Ni(PF3)4 adsorbed on α-cristobalite SiO2(101) with 4.9 single silanols per nm², coverage 0.61 per nm², intact / r2SCAN+rVV10 / surface distortion energy 0.04 eV / adsorbate contribution to the deformation energy 0.02 eV / interaction term of the adsorption energy, with adsorbate and surface in their deformed geometries -0.82 eV / Ec^nl contribution to E_ads -0.46 eV